Relaxed structures from a DFT study of CH adsorbed on Ir(211) precovered with 5.5 O per nm²

They can include metastable forms and reference structures, such as a clean host or a free molecule. Learned potentials proposed many of the starting structures, and made any amorphous part.

A slab (CHIr72O6), relaxed in rev-vdW-DF2 with the first 36 atoms held:
80
Lattice="10.5678 0 0 -2.1136 10.3543 0 0 0 22.5" pbc="T T F"
Ir 9.511 0.863 6
Ir 7.397 2.589 6
Ir 5.284 4.314 6
Ir 3.17 6.04 6
Ir 1.057 7.766 6
Ir -1.057 9.492 6
Ir 3.523 0 6.788
Ir 1.409 1.726 6.788
Ir -0.705 3.451 6.788
Ir 7.75 5.177 6.788
Ir 5.636 6.903 6.788
Ir 3.523 8.629 6.788
Ir 5.988 0.863 7.575
Ir 3.875 2.589 7.575
Ir 1.761 4.314 7.575
Ir -0.352 6.04 7.575
Ir 8.102 7.766 7.575
Ir 5.988 9.492 7.575
Ir 0 0 8.363
Ir 8.454 1.726 8.363
Ir 6.341 3.451 8.363
Ir 4.227 5.177 8.363
Ir 2.114 6.903 8.363
Ir 0 8.629 8.363
Ir 2.466 0.863 9.151
Ir 0.352 2.589 9.151
Ir 8.806 4.314 9.151
Ir 6.693 6.04 9.151
Ir 4.579 7.766 9.151
Ir 2.466 9.492 9.151
Ir 7.045 0 9.938
Ir 4.932 1.726 9.938
Ir 2.818 3.451 9.938
Ir 0.705 5.177 9.938
Ir -1.409 6.903 9.938
Ir 7.045 8.629 9.938
Ir 9.504 0.831 10.716
Ir 7.38 2.575 10.704
Ir 5.276 4.302 10.721
Ir 3.154 6.023 10.699
Ir 1.044 7.758 10.699
Ir -1.081 9.478 10.709
Ir 1.408 1.723 11.439
Ir 9.846 3.414 11.479
Ir 7.748 5.167 11.462
Ir 5.619 6.87 11.475
Ir 3.51 8.608 11.474
Ir 1.382 10.344 11.475
Ir 5.99 0.875 12.294
Ir 3.886 2.59 12.311
Ir 1.752 4.312 12.295
Ir -0.348 6.054 12.283
Ir 8.124 7.789 12.28
Ir 5.991 9.506 12.281
Ir 8.447 1.706 13.067
Ir 4.19 5.195 13.078
Ir 2.117 6.915 13.109
Ir 0.025 8.62 13.092
Ir 6.319 3.432 13.175
Ir -2.105 10.35 13.184
Ir 2.475 0.841 13.806
Ir 0.325 2.595 13.817
Ir 8.853 4.291 13.844
Ir 4.55 7.75 13.773
Ir 2.449 9.475 13.763
Ir 6.699 6.091 13.872
Ir 7 0.011 14.643
Ir 9.113 6.982 14.611
Ir 7.038 8.531 14.598
Ir 4.933 1.662 14.672
Ir 2.832 3.555 14.665
Ir 0.761 5.163 14.65
C 7.088 4.345 14.81
O 0.746 0.912 14.907
O 4.1 2.856 15.943
H 6.889 4.1 15.864
O -0.187 6.446 15.871
O 6.272 9.655 15.89
O 6.138 1.012 16.053
O 1.917 4.555 16.063

A slab (CHIr72O6), relaxed in rev-vdW-DF2 with the first 36 atoms held:
80
Lattice="10.5678 0 0 -2.1136 10.3543 0 0 0 22.5" pbc="T T F"
Ir 9.511 0.863 6
Ir 7.397 2.589 6
Ir 5.284 4.314 6
Ir 3.17 6.04 6
Ir 1.057 7.766 6
Ir -1.057 9.492 6
Ir 3.523 0 6.788
Ir 1.409 1.726 6.788
Ir -0.705 3.451 6.788
Ir 7.75 5.177 6.788
Ir 5.636 6.903 6.788
Ir 3.523 8.629 6.788
Ir 5.988 0.863 7.575
Ir 3.875 2.589 7.575
Ir 1.761 4.314 7.575
Ir -0.352 6.04 7.575
Ir 8.102 7.766 7.575
Ir 5.988 9.492 7.575
Ir 0 0 8.363
Ir 8.454 1.726 8.363
Ir 6.341 3.451 8.363
Ir 4.227 5.177 8.363
Ir 2.114 6.903 8.363
Ir 0 8.629 8.363
Ir 2.466 0.863 9.151
Ir 0.352 2.589 9.151
Ir 8.806 4.314 9.151
Ir 6.693 6.04 9.151
Ir 4.579 7.766 9.151
Ir 2.466 9.492 9.151
Ir 7.045 0 9.938
Ir 4.932 1.726 9.938
Ir 2.818 3.451 9.938
Ir 0.705 5.177 9.938
Ir -1.409 6.903 9.938
Ir 7.045 8.629 9.938
Ir 9.486 0.842 10.709
Ir 7.396 2.563 10.718
Ir 5.272 4.299 10.7
Ir 3.163 6.031 10.709
Ir 1.051 7.749 10.707
Ir -1.077 9.47 10.699
Ir 9.863 3.445 11.434
Ir 1.394 1.7 11.495
Ir 7.745 5.147 11.473
Ir 5.614 6.878 11.474
Ir 3.491 8.622 11.488
Ir 1.398 10.338 11.48
Ir 5.998 0.874 12.25
Ir 3.869 2.587 12.259
Ir 1.747 4.327 12.273
Ir -0.363 6.039 12.291
Ir 8.123 7.774 12.272
Ir 6.001 9.523 12.307
Ir 2.133 6.892 13.101
Ir -0.013 8.622 13.073
Ir -2.087 10.35 13.08
Ir 8.424 1.734 13.161
Ir 6.315 3.484 13.167
Ir 4.26 5.184 13.182
Ir 2.411 0.882 13.847
Ir 0.337 2.551 13.805
Ir 8.798 4.312 13.808
Ir 6.745 6.064 13.768
Ir 4.594 7.815 13.783
Ir 2.435 9.411 13.845
Ir 2.778 3.488 14.588
Ir 6.981 8.616 14.582
Ir 4.981 10.236 14.636
Ir 4.825 1.834 14.663
Ir 0.743 5.257 14.68
Ir -1.349 6.889 14.655
C 4.943 3.891 14.755
O 9.179 2.623 14.897
O 3.688 0.189 15.289
H 5.29 4.345 15.695
O 6.314 1.123 15.778
O 8.224 8.113 15.893
O 1.98 4.497 16
O -0.186 6.286 16.054

A slab (CHIr72O6), relaxed in rev-vdW-DF2 with the first 36 atoms held:
80
Lattice="10.5678 0 0 -2.1136 10.3543 0 0 0 22.5" pbc="T T F"
Ir 9.511 0.863 6
Ir 7.397 2.589 6
Ir 5.284 4.314 6
Ir 3.17 6.04 6
Ir 1.057 7.766 6
Ir -1.057 9.492 6
Ir 3.523 0 6.788
Ir 1.409 1.726 6.788
Ir -0.705 3.451 6.788
Ir 7.75 5.177 6.788
Ir 5.636 6.903 6.788
Ir 3.523 8.629 6.788
Ir 5.988 0.863 7.575
Ir 3.875 2.589 7.575
Ir 1.761 4.314 7.575
Ir -0.352 6.04 7.575
Ir 8.102 7.766 7.575
Ir 5.988 9.492 7.575
Ir 0 0 8.363
Ir 8.454 1.726 8.363
Ir 6.341 3.451 8.363
Ir 4.227 5.177 8.363
Ir 2.114 6.903 8.363
Ir 0 8.629 8.363
Ir 2.466 0.863 9.151
Ir 0.352 2.589 9.151
Ir 8.806 4.314 9.151
Ir 6.693 6.04 9.151
Ir 4.579 7.766 9.151
Ir 2.466 9.492 9.151
Ir 7.045 0 9.938
Ir 4.932 1.726 9.938
Ir 2.818 3.451 9.938
Ir 0.705 5.177 9.938
Ir -1.409 6.903 9.938
Ir 7.045 8.629 9.938
Ir 9.501 0.831 10.712
Ir 7.385 2.576 10.712
Ir 5.275 4.297 10.712
Ir 3.156 6.029 10.703
Ir 1.044 7.75 10.69
Ir -1.071 9.478 10.721
Ir 1.404 1.722 11.44
Ir 9.843 3.422 11.492
Ir 7.739 5.174 11.461
Ir 5.614 6.877 11.456
Ir 3.51 8.617 11.473
Ir 1.389 10.339 11.476
Ir 6.001 0.885 12.313
Ir 3.883 2.58 12.296
Ir 1.767 4.318 12.274
Ir -0.339 6.07 12.269
Ir 8.107 7.774 12.293
Ir 5.992 9.493 12.297
Ir 8.449 1.711 13.063
Ir 4.192 5.193 13.086
Ir 2.123 6.931 13.111
Ir 0.047 8.607 13.101
Ir 6.334 3.427 13.175
Ir 8.442 10.332 13.18
Ir 2.459 0.835 13.804
Ir 0.341 2.573 13.811
Ir 6.659 6.052 13.839
Ir 4.569 7.73 13.767
Ir 2.465 9.497 13.773
Ir 8.89 4.341 13.873
Ir 2.901 3.506 14.647
Ir 0.665 5.193 14.59
Ir -1.305 6.886 14.613
Ir 4.846 1.74 14.663
Ir 6.961 8.606 14.659
Ir 4.959 10.295 14.657
C 7.1 4.348 14.812
O 0.733 0.878 14.9
O 6.195 1.126 15.904
H 6.903 4.105 15.866
O 1.898 4.705 15.909
O 8.426 7.963 15.88
O 3.986 2.769 16.069
O 6.097 9.607 16.069

A slab (CHIr72O6), relaxed in rev-vdW-DF2 with the first 36 atoms held:
80
Lattice="10.5678 0 0 -2.1136 10.3543 0 0 0 22.5" pbc="T T F"
Ir 9.511 0.863 6
Ir 7.397 2.589 6
Ir 5.284 4.314 6
Ir 3.17 6.04 6
Ir 1.057 7.766 6
Ir -1.057 9.492 6
Ir 3.523 0 6.788
Ir 1.409 1.726 6.788
Ir -0.705 3.451 6.788
Ir 7.75 5.177 6.788
Ir 5.636 6.903 6.788
Ir 3.523 8.629 6.788
Ir 5.988 0.863 7.575
Ir 3.875 2.589 7.575
Ir 1.761 4.314 7.575
Ir -0.352 6.04 7.575
Ir 8.102 7.766 7.575
Ir 5.988 9.492 7.575
Ir 0 0 8.363
Ir 8.454 1.726 8.363
Ir 6.341 3.451 8.363
Ir 4.227 5.177 8.363
Ir 2.114 6.903 8.363
Ir 0 8.629 8.363
Ir 2.466 0.863 9.151
Ir 0.352 2.589 9.151
Ir 8.806 4.314 9.151
Ir 6.693 6.04 9.151
Ir 4.579 7.766 9.151
Ir 2.466 9.492 9.151
Ir 7.045 0 9.938
Ir 4.932 1.726 9.938
Ir 2.818 3.451 9.938
Ir 0.705 5.177 9.938
Ir -1.409 6.903 9.938
Ir 7.045 8.629 9.938
Ir 9.495 0.839 10.702
Ir 7.378 2.572 10.712
Ir 5.271 4.292 10.712
Ir 3.151 6.019 10.703
Ir 1.043 7.752 10.706
Ir -1.068 9.475 10.706
Ir 1.39 1.71 11.473
Ir 9.837 3.426 11.464
Ir 7.744 5.17 11.458
Ir 5.617 6.872 11.465
Ir 3.511 8.607 11.473
Ir 1.394 10.335 11.465
Ir 5.997 0.877 12.297
Ir 3.888 2.6 12.297
Ir 1.771 4.329 12.291
Ir -0.352 6.048 12.286
Ir 8.11 7.767 12.286
Ir 6 9.504 12.292
Ir 0.013 0.014 13.109
Ir 8.486 1.702 13.083
Ir 4.198 5.203 13.084
Ir 2.125 6.918 13.109
Ir 0.007 8.637 13.114
Ir 6.322 3.428 13.189
Ir 2.458 0.851 13.766
Ir 0.348 2.604 13.772
Ir 8.833 4.296 13.843
Ir 6.671 6.062 13.843
Ir 4.596 7.765 13.772
Ir 2.456 9.482 13.766
Ir 2.81 3.436 14.65
Ir 4.894 1.679 14.661
Ir 0.698 5.212 14.658
Ir -1.343 6.984 14.661
Ir 7.081 8.629 14.657
Ir 4.917 10.344 14.65
C 7.082 4.36 14.827
H 6.886 4.121 15.882
O 6.128 1.028 16.004
O 4.009 2.759 16.002
O 1.947 4.543 15.972
O -0.13 6.301 16.012
O 8.312 8.034 16.013
O 6.179 9.724 15.97
